DFT results

AuCu2In (F-43m, #216), at 12 GPa; DFT (PBEsol); volume 14.2 Å³ per atom